First-principles data

Formula & Symmetry & System & Method & Remark & Result \\
\hline
SnZn6S7 & R3m & - & DFT-PBEsol & - & median optical excitation energy 5.306 eV \\
Sr4RhAg3 & R-3m & with the lattice vectors of Ca4RhAg3 & DFT-r2SCAN & - & incompressibility 72 GPa \\
C26H8Br2F14N2O4 & P-1 & pressurized to 0.5 GPa & HSE06+D3 & doubtful & hole conductivity effective mass (directional harmonic mean) 4.928 m₀ \\
SrSnSb2O8 & C2/m & - & DFT-r2SCAN & - & lattice constant a 8.075 angstrom; cell length b 5.953 angstrom; lattice parameter c 7.595 angstrom; crystal density 5.269 g/cm3; average nearest-neighbor distance 1.947 angstrom; conventional unit-cell parameter β 93.89 deg \\
BaSrHfS4 & Cmmm & - & DFT-PBEsol & doubtful & average ε_∞ 7.373; directionally averaged long-wavelength refractive index 2.715 \\
hcp Al & P6_3/mmc & uniaxially strained by +1.6% along [0001] & DFT (LDA) & - & density of electronic states g(E) within roughly 0.2 eV on either side of the Fermi level 0.422 states/eV per atom; average Fermi velocity 14.73 10⁵ m/s \\
MnNi2 & P2_1/m & +3% strain along [100], no Poisson relaxation & DFT-r2SCAN & doubtful: the cells may be in different spin or electronic states, so their differences needn't come from the stated change & density of electronic states g(E) within roughly 0.4 eV on either side of the Fermi level 1.022 states/eV per atom; spin polarization ratio near the Fermi energy -17.12 %; largest local magnetic moment (spin contribution) 3.730 μB \\
MnCo8Pt2Pd & Amm2 & - & DFT-r2SCAN & - & density of electronic states g(E) within roughly 0.4 eV on either side of the Fermi level 0.774 states/eV per atom; spin polarization ratio near the Fermi energy -65.25 %; largest local magnetic moment (spin contribution) 3.803 μB \\
Ag2SbGaSe4 & Aem2 & - & DFT-PBEsol & - & formation energy -0.17 eV/atom \\
RbAlS2 & Immm & - & PET-OMat-S+D3(BJ) (machine-learned potential) & without LO-TO splitting & highest Γ-point phonon frequency 532 cm⁻¹ \\
Mg4Nb2Se9 & P63/m & - & DFT-PBEsol & - & average volume per atom 23.3 Å³ per atom \\
SrEu4Ag5 & P4/mmm & with the lattice vectors of SrCa4Ag5 & PET-OMat-S (machine-learned potential) & - & C44 22.65 GPa; Poisson's ratio (Voigt–Reuss–Hill average) 0.337; longitudinal wave velocity of the polycrystalline aggregate 2.907 km s⁻¹; transverse acoustic velocity v_T in polycrystalline form 1.441 km s⁻¹; θ_D from elastic constants 161.1 K \\
LuHfNi2Ga4 & Amm2 & - & DFT-PBEsol & - & density of electronic states g(E) within roughly 0.2 eV on either side of the Fermi level 0.239 states/eV per atom \\
CoAgCu2 & Pmm2 & - & DFT-HSE06 & - & density of electronic states g(E) within roughly 0.2 eV on either side of the Fermi level 0.296 states/eV per atom; spin polarization ratio near the Fermi energy -28.34 %; largest local magnetic moment (spin contribution) 2.201 μB \\
HfWMn4 & F-43m & - & DFT-HSE06 & - & computed band gap 0.00 eV \\
LaCoGe & P4/nmm & - & DFT-PBEsol & - & magnetic moment 0.13 μB/atom \\
Pt5CuP & P4/mmm & +2.4% strain along [100], no Poisson relaxation & DFT-r2SCAN & - & average nearest-neighbor distance 2.536 angstrom; shortest Cu–neighbor distance in the first coordination shell 2.772 angstrom; distance from copper to the furthest atom in its first coordination sphere 2.821 angstrom \\
Ba2SrCdTe4 & Imma & Imma chemical order, 46% hetero-pairs & DFT-HSE06 & - & average volume per atom 38.1 Å³ per atom \\
B2 PdAl & Pm-3m & ε_biax = +1.6% in the (001) plane & DFT-HSE06 & doubtful: the k-mesh, or the interpolation on it, may be too coarse & average volume per atom 14.4 Å³ per atom \\
Mn2CoSi3 & Cmmm & uniaxially strained by +4.5% along [100] & DFT-r2SCAN & - & largest local magnetic moment (spin contribution) 2.261 μB; uniaxial tensile stress (negative in compression) 10.31 GPa \\
Ta3Ru3Cu4 & P3m1 & - & MACE-MPA-0 (machine-learned potential) & - & formation energy 0.25 eV/atom \\
TiCu2Al & P4/mmm & - & DFT-r2SCAN & - & lattice constant a 2.874 angstrom; lattice parameter c 6.564 angstrom; crystal density 6.186 g/cm3; average nearest-neighbor distance 2.570 angstrom \\
Ni2AgIn4 & R-3m & - & DFT-PBEsol & - & lowest zone-center optical phonon frequency (negative if imaginary) 72.16 cm⁻¹ \\
La2OS2 & P4/nmm & - & vdW-DF-C09 & - & average volume per atom 23.3 Å³ per atom \\
Ti4TaC5 & I4/m & - & HSEsol+SOC & - & average volume per atom 10.0 Å³ per atom \\
SiSn & I-4 & ε_biax = +0.8% in the (001) plane & GFN1-xTB (tight binding) & - & strain energy 0.703 meV/atom; mean in-plane stress σ_∥ (positive = tensile) 0.530 GPa \\
Cu5Ge & C2/m & - & vdW-DF2 & - & density of electronic states g(E) within roughly 0.2 eV on either side of the Fermi level 0.330 states/eV per atom \\
NbMoAl6 & P4/mmm & uniaxially strained by -3% along [001] & HSEsol & - & average volume per atom 14.8 Å³ per atom \\
RbVOBr4 & C2 & - & HSE06+D3(BJ) & - & computed band gap 1.98 eV \\
CrPt5 & Cmmm & - & DFT-PBEsol & - & crystal density 19.51 g/cm3; average nearest-neighbor distance 2.697 angstrom; lattice constant a 3.855 angstrom; cell length b 11.65 angstrom; lattice parameter c 3.895 angstrom; average distance from the Pt site to its 12 nearest neighbors 2.747 angstrom \\
BaSrO4 & C2/m & at 12 GPa & sX-LDA & - & onset of the high-absorption region (α ≥ 10/μm) 7.863 eV; reflectivity at 589 nm 9.714 %; refractive index at 589 nm 1.906; k (589 nm) 0.000; refractive index at 193 nm 2.122; k (193 nm) 0.038 \\
In2GaAlN4 & Amm2 & uniaxially strained by -0.5% along [100] & DFT-HSE06 & - & lattice constant a 3.297 angstrom; cell length b 6.625 angstrom; lattice parameter c 9.512 angstrom; crystal density 6.112 g/cm3; average nearest-neighbor distance 1.981 angstrom; shortest Ga–neighbor distance in the first coordination shell 1.957 angstrom \\